{"compound": "LiSrAs", "space_group": "P-6m2", "method": "PBEsol", "harmonic mean of the directional hole effective masses [mₑ]": 0.504, "Voigt–Reuss–Hill shear modulus [GPa]": 28.91, "Young's modulus E in the Hill approximation [GPa]": 70.22, "elastic constant C11 [GPa]": 95.20, "elastic constant C12 [GPa]": 23.93}
{"compound": "B4P2AsSb", "space_group": "Amm2", "method": "r2SCAN", "distance from As to its farthest first-shell neighbor [Å]": 2.109}